Ag2VO2(AsO4) (space group P-1), electrons
functional: HSE06+SOC
Seebeck coefficient (1e+18 cm⁻³ doping, 900 K): -775 uV/K
Seebeck coefficient (1e+19 cm⁻³ doping, 900 K): -576 uV/K
Seebeck coefficient (1e+20 cm⁻³ doping, 900 K): -377 uV/K
Seebeck coefficient (1e+21 cm⁻³ doping, 900 K): -174 uV/K

MgHgCd2S4 (space group I-42m), holes
functional: HSE06+SOC
Seebeck coefficient (1e+18 cm⁻³ doping, 900 K): 756 uV/K
Seebeck coefficient (1e+19 cm⁻³ doping, 900 K): 558 uV/K
Seebeck coefficient (1e+20 cm⁻³ doping, 900 K): 361 uV/K
Seebeck coefficient (1e+21 cm⁻³ doping, 900 K): 175 uV/K

Bi2Te3 (space group C2/m, #12), free holes
functional: r2SCAN+SOC
remark: The undoped crystal's own electrons and holes change the coefficient by 10 μV/K or more up to 10¹⁹ per cm³ at 300 K, up to 10²⁰ at 600 K and up to 10²⁰ at 900 K, and the second set's often at heavier doping and lower temperature too. Those values, of which some even have their sign reversed, hang on the gap, and on giving electrons and holes the same relaxation time. r2SCAN usually makes a gap too narrow. HSE06 gives these bands a gap of 0.13 eV
Seebeck coefficient (1e+18 cm⁻³ doping, 900 K): -21 uV/K
Seebeck coefficient (1e+19 cm⁻³ doping, 900 K): -10 uV/K
Seebeck coefficient (1e+20 cm⁻³ doping, 900 K): 88 uV/K
Seebeck coefficient (1e+21 cm⁻³ doping, 900 K): 106 uV/K

CuC3N3H4Br (space group P-1, #2), free holes
functional: HSE06+SOC
remark: The holes are so heavy that they may hop rather than move in bands, which the calculation assumes
Seebeck coefficient (1e+18 cm⁻³ doping, 900 K): 797 uV/K
Seebeck coefficient (1e+19 cm⁻³ doping, 900 K): 599 uV/K
Seebeck coefficient (1e+20 cm⁻³ doping, 900 K): 400 uV/K
Seebeck coefficient (1e+21 cm⁻³ doping, 900 K): 200 uV/K

BiInF6 (space group R-3), holes
functional: HSE06+SOC
Seebeck coefficient (1e+18 cm⁻³ doping, 900 K): 789 uV/K
Seebeck coefficient (1e+19 cm⁻³ doping, 900 K): 591 uV/K
Seebeck coefficient (1e+20 cm⁻³ doping, 900 K): 392 uV/K
Seebeck coefficient (1e+21 cm⁻³ doping, 900 K): 193 uV/K

BaTaO2N (space group P4/mmm), electrons
functional: r2SCAN+SOC
remark: The undoped crystal's own electrons and holes change the coefficient by 10 μV/K or more up to 10¹⁹ per cm³ at 900 K, and the second set's often at heavier doping and lower temperature too. Those values hang on the gap, and on giving electrons and holes the same relaxation time. r2SCAN usually makes a gap too narrow. HSE06 gives these bands a gap of 1.43 eV
Seebeck coefficient (1e+18 cm⁻³ doping, 900 K): -177 uV/K
Seebeck coefficient (1e+19 cm⁻³ doping, 900 K): -408 uV/K
Seebeck coefficient (1e+20 cm⁻³ doping, 900 K): -251 uV/K
Seebeck coefficient (1e+21 cm⁻³ doping, 900 K): -111 uV/K

Ba3Sr2CaTe6 (space group C2/m, #12), free holes
functional: HSE06+SOC
Seebeck coefficient (1e+18 cm⁻³ doping, 900 K): 614 uV/K
Seebeck coefficient (1e+19 cm⁻³ doping, 900 K): 416 uV/K
Seebeck coefficient (1e+20 cm⁻³ doping, 900 K): 226 uV/K
Seebeck coefficient (1e+21 cm⁻³ doping, 900 K): 76 uV/K

InF3 (space group R-3c, #167), free holes
functional: r2SCAN+SOC
remark: The holes are so heavy that they may hop rather than move in bands, which the calculation assumes
Seebeck coefficient (1e+18 cm⁻³ doping, 900 K): 947 uV/K
Seebeck coefficient (1e+19 cm⁻³ doping, 900 K): 749 uV/K
Seebeck coefficient (1e+20 cm⁻³ doping, 900 K): 550 uV/K
Seebeck coefficient (1e+21 cm⁻³ doping, 900 K): 353 uV/K

YAsS (space group Pnma), holes
functional: HSE06+SOC
Seebeck coefficient (1e+18 cm⁻³ doping, 900 K): -61 uV/K
Seebeck coefficient (1e+19 cm⁻³ doping, 900 K): -27 uV/K
Seebeck coefficient (1e+20 cm⁻³ doping, 900 K): 80 uV/K

monoclinic CsHSO4, negative charge carriers (e⁻)
functional: r2SCAN+SOC
Seebeck coefficient (1e+18 cm⁻³ doping, 900 K): -547 uV/K
Seebeck coefficient (1e+19 cm⁻³ doping, 900 K): -350 uV/K
Seebeck coefficient (1e+20 cm⁻³ doping, 900 K): -166 uV/K

ordered ZnSe0.8S0.2 (space group R3m, #160), negative charge carriers (e⁻)
functional: r2SCAN+SOC
Seebeck coefficient (1e+18 cm⁻³ doping, 900 K): -393 uV/K
Seebeck coefficient (1e+19 cm⁻³ doping, 900 K): -205 uV/K
Seebeck coefficient (1e+20 cm⁻³ doping, 900 K): -67 uV/K

YAl2N3 (space group Cmc21, #36), free holes
functional: HSE06+SOC
Seebeck coefficient (1e+18 cm⁻³ doping, 900 K): 759 uV/K
Seebeck coefficient (1e+19 cm⁻³ doping, 900 K): 561 uV/K
Seebeck coefficient (1e+20 cm⁻³ doping, 900 K): 366 uV/K
Seebeck coefficient (1e+21 cm⁻³ doping, 900 K): 193 uV/K

Rb2Pd(NO2)2Cl2 (space group Cmce, #64), free holes
functional: HSE06+SOC
Seebeck coefficient (1e+18 cm⁻³ doping, 900 K): 765 uV/K
Seebeck coefficient (1e+19 cm⁻³ doping, 900 K): 566 uV/K
Seebeck coefficient (1e+20 cm⁻³ doping, 900 K): 367 uV/K
Seebeck coefficient (1e+21 cm⁻³ doping, 900 K): 157 uV/K

Bi3(TeO6)(BO3) (space group P63, #173), free holes
functional: r2SCAN+SOC
Seebeck coefficient (1e+18 cm⁻³ doping, 900 K): 773 uV/K
Seebeck coefficient (1e+19 cm⁻³ doping, 900 K): 574 uV/K
Seebeck coefficient (1e+20 cm⁻³ doping, 900 K): 378 uV/K
Seebeck coefficient (1e+21 cm⁻³ doping, 900 K): 192 uV/K

CsH5P2O6 (space group C2/c, #15), negative charge carriers (e⁻)
functional: HSE06+SOC
Seebeck coefficient (1e+18 cm⁻³ doping, 900 K): -719 uV/K
Seebeck coefficient (1e+19 cm⁻³ doping, 900 K): -520 uV/K
Seebeck coefficient (1e+20 cm⁻³ doping, 900 K): -323 uV/K
Seebeck coefficient (1e+21 cm⁻³ doping, 900 K): -132 uV/K

ScNbS4 (space group C2/m, #12), free holes
functional: r2SCAN+SOC
remark: The undoped crystal's own electrons and holes change the coefficient by 10 μV/K or more up to 10²⁰ per cm³ at 300 K, up to 10²⁰ at 600 K and up to 10²⁰ at 900 K, and the second set's often at heavier doping and lower temperature too. Those values, of which some even have their sign reversed, hang on the gap, and on giving electrons and holes the same relaxation time. r2SCAN usually makes a gap too narrow. HSE06 gives these bands a gap of 0.32 eV
Seebeck coefficient (1e+18 cm⁻³ doping, 900 K): -12 uV/K
Seebeck coefficient (1e+19 cm⁻³ doping, 900 K): -7 uV/K
Seebeck coefficient (1e+20 cm⁻³ doping, 900 K): 40 uV/K
Seebeck coefficient (1e+21 cm⁻³ doping, 900 K): 119 uV/K

ordered Mg0.2Cd0.8O (space group I-4, #82), free holes
functional: HSE06+SOC
Seebeck coefficient (1e+18 cm⁻³ doping, 900 K): 831 uV/K
Seebeck coefficient (1e+19 cm⁻³ doping, 900 K): 633 uV/K
Seebeck coefficient (1e+20 cm⁻³ doping, 900 K): 435 uV/K
Seebeck coefficient (1e+21 cm⁻³ doping, 900 K): 240 uV/K

Cd2UO5 (space group C2/c), holes
functional: r2SCAN+SOC
Seebeck coefficient (1e+18 cm⁻³ doping, 900 K): 781 uV/K
Seebeck coefficient (1e+19 cm⁻³ doping, 900 K): 583 uV/K
Seebeck coefficient (1e+20 cm⁻³ doping, 900 K): 384 uV/K
Seebeck coefficient (1e+21 cm⁻³ doping, 900 K): 187 uV/K

ordered SrTe0.8S0.2 (space group I4/mmm, #139), negative charge carriers (e⁻)
functional: HSE06+SOC
Seebeck coefficient (1e+18 cm⁻³ doping, 900 K): -620 uV/K
Seebeck coefficient (1e+19 cm⁻³ doping, 900 K): -422 uV/K
Seebeck coefficient (1e+20 cm⁻³ doping, 900 K): -231 uV/K
Seebeck coefficient (1e+21 cm⁻³ doping, 900 K): -76 uV/K

LiCa4B3N6 (space group Im-3m, #229), negative charge carriers (e⁻)
functional: HSE06+SOC
Seebeck coefficient (1e+18 cm⁻³ doping, 900 K): -523 uV/K
Seebeck coefficient (1e+19 cm⁻³ doping, 900 K): -326 uV/K
Seebeck coefficient (1e+20 cm⁻³ doping, 900 K): -148 uV/K

Ag2CuAsS4 (space group I-4), electrons
functional: HSE06+SOC
Seebeck coefficient (1e+18 cm⁻³ doping, 900 K): -508 uV/K
Seebeck coefficient (1e+19 cm⁻³ doping, 900 K): -321 uV/K
Seebeck coefficient (1e+20 cm⁻³ doping, 900 K): -186 uV/K
Seebeck coefficient (1e+21 cm⁻³ doping, 900 K): -99 uV/K

Cu2GaBS4 (space group I-4, #82), negative charge carriers (e⁻)
functional: r2SCAN+SOC
Seebeck coefficient (1e+18 cm⁻³ doping, 900 K): -700 uV/K
Seebeck coefficient (1e+19 cm⁻³ doping, 900 K): -502 uV/K
Seebeck coefficient (1e+20 cm⁻³ doping, 900 K): -310 uV/K
Seebeck coefficient (1e+21 cm⁻³ doping, 900 K): -147 uV/K

BaAgRhF6 (space group P312, #149), negative charge carriers (e⁻)
functional: HSE06+SOC
Seebeck coefficient (1e+18 cm⁻³ doping, 900 K): -831 uV/K
Seebeck coefficient (1e+19 cm⁻³ doping, 900 K): -632 uV/K
Seebeck coefficient (1e+20 cm⁻³ doping, 900 K): -434 uV/K
Seebeck coefficient (1e+21 cm⁻³ doping, 900 K): -234 uV/K

AgAuTeSe3 (space group P21/m, #11), free holes
functional: HSE06+SOC
Seebeck coefficient (1e+18 cm⁻³ doping, 900 K): 23 uV/K
Seebeck coefficient (1e+19 cm⁻³ doping, 900 K): 162 uV/K
Seebeck coefficient (1e+20 cm⁻³ doping, 900 K): 186 uV/K
Seebeck coefficient (1e+21 cm⁻³ doping, 900 K): 76 uV/K

Ba5Si8O21 (space group C2/c, #15), free holes
functional: HSE06
remark: The holes are so heavy that they may hop rather than move in bands, which the calculation assumes
Seebeck coefficient (1e+18 cm⁻³ doping, 900 K): 817 uV/K
Seebeck coefficient (1e+19 cm⁻³ doping, 900 K): 618 uV/K
Seebeck coefficient (1e+20 cm⁻³ doping, 900 K): 421 uV/K
Seebeck coefficient (1e+21 cm⁻³ doping, 900 K): 227 uV/K

monoclinic BaBiO3 (space group C2/m, #12), free holes
functional: r2SCAN+SOC
remark: The undoped crystal's own electrons and holes change the coefficient by 10 μV/K or more up to 10¹⁸ per cm³ at 300 K, up to 10²⁰ at 600 K and up to 10²⁰ at 900 K, and the second set's often at heavier doping and lower temperature too. Those values, of which some even have their sign reversed, hang on the gap, and on giving electrons and holes the same relaxation time. r2SCAN usually makes a gap too narrow. HSE06 gives these bands a gap of 0.59 eV
Seebeck coefficient (1e+18 cm⁻³ doping, 900 K): -54 uV/K
Seebeck coefficient (1e+19 cm⁻³ doping, 900 K): -22 uV/K
Seebeck coefficient (1e+20 cm⁻³ doping, 900 K): 204 uV/K
Seebeck coefficient (1e+21 cm⁻³ doping, 900 K): 134 uV/K

SbO(AsO4) (space group P212121), electrons
functional: r2SCAN+SOC
Seebeck coefficient (1e+18 cm⁻³ doping, 900 K): -528 uV/K
Seebeck coefficient (1e+19 cm⁻³ doping, 900 K): -332 uV/K
Seebeck coefficient (1e+20 cm⁻³ doping, 900 K): -151 uV/K

RbOH·H2O (space group Cmc21, #36), negative charge carriers (e⁻)
functional: HSE06+SOC
Seebeck coefficient (1e+18 cm⁻³ doping, 900 K): -533 uV/K
Seebeck coefficient (1e+19 cm⁻³ doping, 900 K): -337 uV/K
Seebeck coefficient (1e+20 cm⁻³ doping, 900 K): -155 uV/K

Bi2Se3 (space group P21/m, #11), free holes
functional: HSE06+SOC
Seebeck coefficient (1e+18 cm⁻³ doping, 900 K): -117 uV/K
Seebeck coefficient (1e+19 cm⁻³ doping, 900 K): 360 uV/K
Seebeck coefficient (1e+20 cm⁻³ doping, 900 K): 323 uV/K
Seebeck coefficient (1e+21 cm⁻³ doping, 900 K): 137 uV/K

CdInSbTe (space group R3m, #160), negative charge carriers (e⁻)
functional: HSE06+SOC
Seebeck coefficient (1e+18 cm⁻³ doping, 900 K): -263 uV/K
Seebeck coefficient (1e+19 cm⁻³ doping, 900 K): -125 uV/K

LiGe (space group I41/a, #88), free holes
functional: r2SCAN+SOC
remark: The undoped crystal's own electrons and holes change the coefficient by 10 μV/K or more up to 10²⁰ per cm³ at 300 K, up to 10²⁰ at 600 K and up to 10²⁰ at 900 K, and the second set's often at heavier doping and lower temperature too. Those values, of which some even have their sign reversed, hang on the overlap, and on giving electrons and holes the same relaxation time. r2SCAN can close a real gap. HSE06 gives these bands no gap
Seebeck coefficient (1e+18 cm⁻³ doping, 900 K): 3 uV/K
Seebeck coefficient (1e+19 cm⁻³ doping, 900 K): 4 uV/K
Seebeck coefficient (1e+20 cm⁻³ doping, 900 K): 19 uV/K
Seebeck coefficient (1e+21 cm⁻³ doping, 900 K): 68 uV/K

Y2ScIn3Se6 (space group C2/m), holes
functional: HSE06+SOC
Seebeck coefficient (1e+18 cm⁻³ doping, 900 K): 436 uV/K
Seebeck coefficient (1e+19 cm⁻³ doping, 900 K): 266 uV/K
Seebeck coefficient (1e+20 cm⁻³ doping, 900 K): 106 uV/K